Simulation summary

## CdSnTe3 [R3m], vanadium on the Sn site, 1 in every 7 substituted
r²SCAN results
remark: doubtful: it includes the strain energy of another functional's geometry
substitutional energy: -0.73 eV

## ordered Mo0.5W0.5O3 [P4mm], Nb_Mo center, 1 in every 4 substituted
LAK results
remark: doubtful: it includes the strain energy of another functional's geometry
substitutional energy: -0.22 eV

## HfZr2TiSi4 [Pm], Nb_Ti center, 1 in every 4 substituted
r²SCAN results
substitutional energy: 0.22 eV

## anatase hafnium oxide [I41/amd], Pd_Hf center, -0.5% (001) epitaxial strain, dopant fraction 1/10
PBEsol results
substitutional energy: 10.82 eV

## LaBi2 [Cmce], Zr_La center, 1 in every 8 substituted
PBE results
remark: doubtful: it includes the strain energy of another functional's geometry
substitutional energy: 1.81 eV

## ordered K0.75Li0.25Ge [Pnma], Na_K center (16-fold site), 1 in every 12 substituted
PBEsol results
substitutional energy: 0.42 eV

## Pt4TeS3Se4 [P3m1], As_Se center (site 2 of 2), 1 in every 12 substituted
LAK results
remark: doubtful: it includes the strain energy of another functional's geometry
substitutional energy: 0.67 eV

## Sn5Ge [P1], Al substituting for Sn (site 8 of 10), 1 in 20
PBEsol results
substitutional energy: 0.33 eV

## TaNbC [P3m1], P_C center, 1 in every 9 substituted
AM05 results
remark: doubtful: it includes the strain energy of another functional's geometry
substitutional energy: 1.38 eV

## InGaO3 [R3c], Ge substituting for Ga, 1 in 8
PET-OMat-S (machine-learned potential) results
substitutional energy: 1.21 eV

## Hf2CN [C2], Se_C center (site 3 of 3), 1 in every 9 substituted
PBE results
remark: doubtful
substitutional energy: 2.88 eV

## ScInSi2O7 [C2], Pb_In center, 1 in every 4 substituted
PBEsol results
substitutional energy: 2.22 eV

## WSeTe [P-6m2], In_W center (next to 6 Se), 1 in every 8 substituted
vdW-DF-C09 results
remark: doubtful: it includes the strain energy of another functional's geometry
substitutional energy: 2.80 eV

## ScGaAl2O6 [R3], Si substituting for Ga, 1 in 4
PBE results
remark: doubtful: it includes the strain energy of another functional's geometry
substitutional energy: 1.24 eV

## TaWMoN3 [R3], Bi_W center, +0.75% (0001) epitaxial strain, dopant fraction 1/4
WC results
remark: doubtful: it includes the strain energy of another functional's geometry
substitutional energy: 3.82 eV

## In4SbP3 [P-43m], Si substituting for Sb, 1 in 4
PBE results
remark: doubtful: it includes the strain energy of another functional's geometry
substitutional energy: 0.97 eV

## NbO [Pm-3m], Se substituting for O, 1 in 12
r²SCAN results
substitutional energy: 6.10 eV

## Zn5Se2Te3 [Cm], Al substituting for Zn (site 1 of 5), 1 in 15
PBE results
substitutional energy: 1.04 eV

## TaFe2 [Fd-3m], vanadium on the Ta site, 1 in every 8 substituted
PBEsol results
remark: doubtful
substitutional energy: 0.48 eV

## w-boron nitride [P63mc], C_N center, 1 in every 18 substituted
r2SCAN+D3(BJ) results
remark: doubtful: it includes the strain energy of another functional's geometry
substitutional energy: 4.71 eV

## La3YO6 [P3m1], As_O center (site 4 of 6), 1 in every 18 substituted
PBEsol results
substitutional energy: 6.74 eV

## Au2Na [Fd-3m], As substituting for Na, 1 in 8
PBE+D3(BJ) results
remark: doubtful: the cell isn't fully relaxed
substitutional energy: 1.92 eV

## Si2CGe [P3m1], B_Si center (4-fold site), 1 in every 18 substituted
PET-MAD-S 1.6 (machine-learned potential) results
substitutional energy: -0.68 eV

## ordered HgS0.5Se0.5 [P3m1], I_Se center, 1 in every 9 substituted
r²SCAN results
substitutional energy: 0.10 eV